First-principles data

thulium(II) telluride in I41md, No. 109; DFT-r2SCAN; bulk elastic modulus: 69 GPa; vs observed: TmTe (Fm-3m): bulk modulus 46 GPa
Ag4P3 in P1, No. 1; r2SCAN+rVV10; computed bandgap energy: 0.00 eV
In2Ga3N5 in Pna21, No. 33; DFT-r2SCAN; density: 6.55 g/cm³; E_compound − E_competing phases: 17 meV per atom; cohesion energy: 4.14 eV atom⁻¹
BaSrCa2Si2 in Pmn21, No. 31; SCAN; V/N: 31.3 Å³ per atom
tricalcium dinitride in P-4c2, No. 116; DFT-r2SCAN; V/N: 17.2 Å³ per atom
Al2CS in P-3m1, No. 164; r2SCAN+rVV10; bulk elastic modulus: 61 GPa
Fe4Ge3 in Cmcm; DFT-r2SCAN (remark: the magnetic order is undecided); total magnetic moment per atom: 0.00 μB/atom
Ba2WS5 in I4/mcm, No. 140; DFT-r2SCAN; formation energy per atom: -1.32 eV atom⁻¹
TiNbFe4Sn2 in P4/mmm, No. 123; DFT-PBEsol; formation energy per atom: -0.22 eV atom⁻¹
CaFeAs2 in P21/m, No. 11, double counting: fixed, kelvin: 600; PBEsol+DMFT at 600 K with a fixed double counting, paramagnetic; charge gap of the paramagnetic DMFT solution: 0.0 eV; DFT+DMFT mass enhancement factor: 2.60; DMFT-calculated electronic heat capacity coefficient per f.u.: 14.4 mJ/(mol K²); largest dynamically screened local magnetic moment along a single axis in the paramagnetic phase (DMFT): 1.30 μB; maximum DMFT instantaneous local moment √⟨m_z²⟩: 2.18 μB
LaBiZnO4 in Pc, No. 7; r2SCAN+rVV10; formation energy per atom: -2.23 eV atom⁻¹
YHfGe2N5 in P3m1, No. 156; DFT-r2SCAN; computed bandgap energy: 1.76 eV
AlMo4N5 in I-4, No. 82; DFT-r2SCAN; formation energy per atom: -0.59 eV atom⁻¹
Be3WN4 in Pmn21, No. 31, temperature: 300, mass of: W, mass: 14.0; Boltzmann equation in r2SCAN, with W's mass set to 14; r2SCAN Boltzmann-transport lattice thermal conductivity κ_lat at 300 K, averaged over x, y and z, with the mass of one element artificially changed: 67.33 W/m-K; maximum directional κL at 300 K from the r2SCAN phonon Boltzmann transport equation with one element's mass modified: 73.42 W/m-K; lattice thermal conductivity along the least conductive direction at 300 K (BTE, r2SCAN, one element's atomic mass modified): 61.86 W/m-K; lattice thermal conductivity anisotropy κ_max/κ_min at 300 K with one element's mass changed (BTE, r2SCAN): 1.19; mean phonon thermal conductivity of the isotopically pure crystal at 300 K from the Boltzmann transport equation in r2SCAN, with the mass of one element altered: 67.75 W/m-K; r²SCAN BTE mode-averaged phonon linewidth normalized by frequency at 300 K with mass substitution on one element: 0.40 %
ZnNi2ZrO5 in P21/c, No. 14; r2SCAN+U; density: 6.09 g/cm³; E_compound − E_competing phases: 62 meV per atom
Mn6IrAl in Amm2, No. 38; DFT-r2SCAN; V/N: 14.2 Å³ per atom
InZrTaN4 in C2/m; DFT-r2SCAN; density: 7.96 g/cm³; cohesion energy: 6.14 eV atom⁻¹
CoGa5 in I4/mcm; DFT-r2SCAN; total magnetic moment per atom: 0.00 μB/atom
Ca3Hf2Ge in Fd-3m, No. 227; DFT-r2SCAN; V/N: 28.7 Å³ per atom
simple cubic elemental bismuth; r2SCAN+rVV10; total magnetic moment per atom: 0.00 μB/atom
Th4AuAs3 in Pm-3m, No. 221; the RPA on the bulk modulus (on r2SCAN's orbitals); bulk modulus K calculated within the RPA: 110 GPa
GeSb2O7 in P21212, No. 18; r2SCAN+rVV10; V/N: 10.8 Å³ per atom
Sc2MoO5 in C2/m, No. 12; DFT-HSE06; computed bandgap energy: 1.32 eV
CuV2S4 in Fd-3m; DFT-r2SCAN; largest local moment: 1.47 μB; magnetisation μ0M: 0.29 T; magnitude of the spin polarisation of the Fermi-level density of states: 99 %; ferromagnetic stabilization energy relative to the lowest competing magnetic order: 13 meV per magnetic atom